{"compound": "a-Si3N4 surface bearing 4.3 NH2 groups and 4.3 NH groups per nm²", "system": "reaction Ru(C6H6)(chd) → Ru(C6H6)* + chd (Ru(C6H6)(chd) = (benzene)(1,3-cyclohexadiene)ruthenium), 1.16 nm² cell", "method": "rev-vdW-DF2//r2SCAN+rVV10", "remark": "r2SCAN+rVV10 missed its lab check on barriers; a lower path may exist; from a constrained structure, not a true saddle; its edge-sharing tetrahedra may be unusually reactive; one patch of a glass that a learned potential made; the slab has a lower form", "activation barrier (from the adsorbed state) [eV]": 2.60, "transition-state energy (relative to the separated reactants) [eV]": 1.81}
{"compound": "H-covered Si(001)-2×1, with its top three layers of Ge", "system": "reaction H* + H* → H2(g) (recombinative desorption) with one atom from each of two neighbouring top atoms that aren't dimerised (GeH-H and GeH-H), 2.36 nm² cell", "method": "r2SCAN+rVV10", "remark": "this method missed its lab check on barriers; a lower path may exist", "activation barrier [eV]": 2.17, "reverse barrier (from the adsorbed products) [eV]": 2.27}
{"compound": "OH-covered amorphous SiO2 (4.1 nm⁻²)", "system": "etch step (*O)3SiF + HF(g) + H2O(g) → (*O)2SiF2 + *OH + H2O(g) (HF breaking the Si-O back bond, with H2O as the proton's relay), at a site where one Si atom starts bonded to F at 1.59, O at 1.60, O at 1.62, O at 1.63 Å, 1.45 nm² cell", "method": "ωB97M-V//r2SCAN+rVV10", "remark": "r2SCAN+rVV10 missed its lab check on barriers; a higher saddle may lie on the way; one patch of a glass that a learned potential made; one site of one small amorphous model; the reference surface relaxed to a lower form; the surface is metastable, as it has a lower form", "activation barrier (from the adsorbed state) [eV]": 0.74, "transition-state energy (relative to the separated reactants) [eV]": -0.47, "reverse barrier (from the adsorbed products) [eV]": 1.15}
{"compound": "(100) silicon with a 2×1 dimer reconstruction and every dimer atom singly H-terminated", "system": "etch step (*O)2(*SiH)SiH + HCl(g) → (*O)(*SiH)SiHCl + *OH (HCl breaking the Si-O back bond; O inserted in two of its back bonds), 1.18 nm² cell", "method": "r2SCAN+rVV10", "remark": "this method missed its lab check on barriers", "activation barrier (from the adsorbed state) [eV]": 0.60, "transition-state energy (relative to the separated reactants) [eV]": 0.32, "reverse barrier [eV]": 0.50, "overall barrier (largest rise from any state to a later one) [eV]": 0.60}
{"compound": "hydroxylated m-HfO2(-111) with 2.3 terminal and 2.3 bridging OH groups per nm²", "system": "reaction O-SiMe2(NMe2)* + H2O → O-SiMe2(OH)* + HNMe2 (co-reactant's ligand exchange; following O-H* + SiMe2(NMe2)2 → O-SiMe2(NMe2)* + HNMe2; the grafted Si is bonded to one O of the surface), 1.31 nm² cell", "method": "rev-vdW-DF2//r2SCAN+rVV10", "remark": "r2SCAN+rVV10 missed its lab check on barriers; a higher saddle may lie on the way; the barrier may be largely the molecule's release from another site", "activation barrier (from the adsorbed state) [eV]": 2.13, "transition-state energy (relative to the separated reactants) [eV]": 1.01, "reverse barrier (from the adsorbed products) [eV]": 2.06}
{"compound": "clean Ru(0001)", "system": "reaction NiCp2 → Ni(C5H5)* + C5H5* (NiCp2 = bis(cyclopentadienyl)nickel), 1.01 nm² cell", "method": "rev-vdW-DF2//r2SCAN+rVV10", "remark": "r2SCAN+rVV10 missed its lab check on barriers; a higher saddle may lie on the way; crowded by its periodic images; the adsorbed molecule has a nearly broken bond", "activation barrier (from the adsorbed state) [eV]": 0.32}
{"compound": "otherwise H-passivated GaN(0001) slab in which one Si replaces the nearest like top-layer atom not bonded to the reactive site", "system": "reaction NH2* + H* → NH3(g) (recombinative desorption) at two neighbouring top atoms (Ga-NH2 and Ga-H), H on three top atoms in four, 1.05 nm² cell", "method": "rev-vdW-DF2//r2SCAN+rVV10", "remark": "r2SCAN+rVV10 missed its lab check on barriers; a higher saddle may lie on the way; the surface rearranged as it relaxed", "activation barrier [eV]": 1.62, "reverse barrier (from the adsorbed products) [eV]": 0.49, "overall barrier (largest rise from any state to a later one, desorption included) [eV]": 2.55}
{"compound": "Cu2O(100) with a bridging OH density of 5.6 nm⁻², as a model of the native oxide on Cu", "system": "reaction Hf(NO3)4 → Hf(NO3)3* + NO3*, 1.43 nm² cell", "method": "r2SCAN+rVV10", "remark": "this method missed its lab check on barriers", "activation barrier (from the adsorbed state) [eV]": 1.35, "transition-state energy (relative to the separated reactants) [eV]": -0.55}